{"compound": "Hf₂BTe", "space_group": "R3̄m", "method": "r2SCAN", "unsigned quadrupole coupling constant (QCC) of B [MHz]": 0.094, "highest ν_NQR(B) [MHz]": 0.047, "EFG V_zz (Te) [×10²¹ V/m²]": 9.45, "EFG asymmetry (Te)": 0.00}
{"compound": "BaMgCdCl6", "space_group": "P-31c", "method": "r²SCAN+rVV10", "unsigned quadrupole coupling constant (QCC) of Cl [MHz]": 12.2, "highest ν_NQR(Cl) [MHz]": 6.27}
{"compound": "Au4ZnAl2", "space_group": "Pbam", "method": "r2SCAN", "unsigned quadrupole coupling constant (QCC) of Al [MHz]": 2.34, "highest ν_NQR(Al) [MHz]": 0.633}
{"compound": "NaCaGdF₆", "space_group": "P3", "method": "r2SCAN", "unsigned quadrupole coupling constant (QCC) of Ca [MHz]": 0.429, "highest ν_NQR(Ca) [MHz]": 0.092, "EFG V_zz (Gd) [×10²¹ V/m²]": -2.41, "EFG asymmetry (Gd)": 0.00, "unsigned quadrupole coupling constant (QCC) of Gd [MHz]": 74.2, "highest ν_NQR(Gd) [MHz]": 37.1}
{"compound": "Y3NiGa3Ge2", "space_group": "P-62m", "method": "r2SCAN", "unsigned quadrupole coupling constant (QCC) of Ge [MHz]": 59.3, "highest ν_NQR(Ge) [MHz]": 9.88}
{"compound": "Hf₂PdZn₃", "space_group": "P6/mmm", "method": "r2SCAN", "unsigned quadrupole coupling constant (QCC) of Zn [MHz]": 19.4, "highest ν_NQR(Zn) [MHz]": 5.65}
{"compound": "NbIr3In2", "space_group": "P4/mmm", "method": "r2SCAN", "unsigned quadrupole coupling constant (QCC) of In [MHz]": 78.7, "highest ν_NQR(In) [MHz]": 13.1}
{"compound": "RbTl₂AsBr₆", "space_group": "R3̄", "method": "r²SCAN+rVV10", "unsigned quadrupole coupling constant (QCC) of Br [MHz]": 204, "highest ν_NQR(Br) [MHz]": 103}